{"compound": "C dangling-bond centre (C adatom over second-layer C, three Si neighbours) near the SiO₂ interface of polar-face 4H-SiC", "system": "0.5 Å into the amorphous SiO2 from interface 1, the Si face, (0001), of 4H-SiC against SiO2, total charge 0, reaction: C• + HF → C-F + H", "method": "RPBE", "remark": "one path at one site in one model; the released atom ends up bonded, not free; an end point may not be fully relaxed; not checked against measurements", "energy change from the isolated neutral dangling bond and gaseous HF to the final state [eV]": 0.02}
{"compound": "a Ga dangling bond (backed by three N) near the interface of SiO2 on the polar faces of Al0.25Ga0.75N", "system": "0.6 Å into the Al0.25Ga0.75N from interface 1, the metal face, (0001), of Al0.25Ga0.75N against SiO2, total charge 0, reaction: among the atoms of Ga• + HF, a step that breaks F-H and forms Al-F and O-H", "method": "r²SCAN+rVV10", "remark": "one path at one site in one model; an end point may not be fully relaxed; the path dips below its end; not checked against measurements", "energy change from the isolated neutral dangling bond and gaseous HF to the final state [eV]": -1.86}